Crystal, Symmetry, System, Theory, Remark, Energy of formation [eV]
Zr3InCN, P-3m1, "neutral N vacancy, 36-atom cell, from the pure elements", HSE06, doubtful: it includes the strain energy of another functional's geometry, 3.37
Ir8Y3Zr, Cm, "neutral V(Ir) defect (site 2 of 4), pure-element reservoirs, 36-atom supercell", LDA, doubtful: it includes the strain energy of another functional's geometry, 2.89
Cu6Zn6In, C2/m, "neutral Zn vacancy (site 1 of 3), 26-atom cell, from the pure elements", r2SCAN, doubtful, 0.68
PbCdSTe, Pmm2, "neutral S vacancy (next to 2 Cd and 4 Pb), 32-atom cell, from the pure elements", HSE06, doubtful: it includes the strain energy of another functional's geometry, 1.88
Ga4Al2P3Sb3, P3m1, "neutral Ga-on-Al antisite (next to 3 P and 1 Sb), 36-atom cell, from the pure elements", r2SCAN, -, 0.38
Ga3PdRh2Sc3, P31m, "neutral Sc(Rh) defect, pure-element reservoirs, 27-atom supercell", r2SCAN, -, 2.48
In5AlN2As4, P3m1, "neutral H interstitial, 36-atom cell, from the pure elements", LDA, doubtful: it includes the strain energy of another functional's geometry, -0.82
ordered PbS0.8Te0.2, Immm, "neutral V(S) defect (site 2 of 2), pure-element reservoirs, 30-atom supercell", BLYP, doubtful: it includes the strain energy of another functional's geometry, 1.93
CoPtNi3Al3, P4mm, "neutral Al vacancy (site 1 of 3), 32-atom cell, from the pure elements", SevenNet-0 (machine-learned potential), -, 2.38
Zn8SeTe7, P3m1, "neutral Te vacancy (site 4 of 7), 48-atom cell, from the pure elements", vdW-DF3-opt1, doubtful: it includes the strain energy of another functional's geometry, 3.13
Cl2Mn2S, C2/m, "neutral S(Mn) defect, pure-element reservoirs, 30-atom supercell", HSE06, doubtful: it includes the strain energy of another functional's geometry, 5.67
AgAu5Sb, P4/mmm, "neutral V(Au) defect (10-fold site), pure-element reservoirs, 28-atom supercell", TM, doubtful: it includes the strain energy of another functional's geometry, 0.83
Hf3Ni4Si2, P31m, "neutral V(Ni) defect (9-fold site), pure-element reservoirs, 27-atom supercell", PET-OMat-S (machine-learned potential), -, 0.97
Ca2In8Ga, P4/mmm, "neutral C interstitial, 33-atom cell, from the pure elements", PBEsol, doubtful: it relaxed to a cell whose proportions differ from the given one's by over 8%, 2.48
F2MnO8P2V, P-1, "neutral v(O) defect (site 1 of 4), pure-element reservoirs, 28-atom supercell", r2SCAN+rVV10, doubtful: it includes the strain energy of another functional's geometry, 2.63
AlCoSi, P2_1/m, "neutral Si(Co) defect, pure-element reservoirs, 36-atom supercell", PET-OMat-S (machine-learned potential), -, 2.33